DFT results

intermediate minimum on the reaction profile for Ge–Si scission by OH⁻ in the water-solvated SiGe model cluster GeH2(SiH3)-SiH3, 2 further explicit waters, etchant at 1 mol/L, direct path with no adduct; at this point: with the bond broken and a new group on the center / B3LYP-D4/C-PCM / Ge(central)–Si(leaving) bond length: 4.051 Å / Ge-O bond length (entering group): 1.837 Å / angle between the newly formed bond and the leaving-group bond: 55 degrees
the intermediate in the aqueous cleavage of the Ge-Si bond of GeH(SiH3)2-SiH3 (a cluster model of SiGe) by NH2O⁻, 3 further explicit waters, etchant at 1 mol/L, direct path with no adduct; at this point: with the bond broken and a new group on the center / B3LYP-D4/C-PCM / Ge(central)–Si(leaving) bond length: 4.285 Å / Ge-O bond length (entering group): 1.870 Å / angle between the newly formed bond and the leaving-group bond: 95 degrees
initial intermediate of water attack on the Ge-Si bond in Ge(SiH3)(OH)F-SiH3, a cluster model for SiGe, in aqueous solution, 3 further explicit waters, in pure water, associative path; at this point: adduct / B3LYP-D4/C-PCM / Ge(central)–Si(leaving) bond length: 2.394 Å
first transition state in the aqueous cleavage of the Ge-Si bond of Ge(OH)2-Si on an edge of a ten-atom cage cut from silicon and capped with H, as on a (100) face, with Si elsewhere (a cluster model of SiGe) by F⁻, 3 further explicit waters, etchant at 1 mol/L, associative path; at this point: Ge-F forms / B3LYP-D4/C-PCM / Ge(central)–Si(leaving) bond length: 2.399 Å / magnitude of the imaginary vibrational frequency: 66 cm-1 / forming Ge–F bond distance: 2.655 Å / angle of the bond being formed to the leaving-group bond: 88 degrees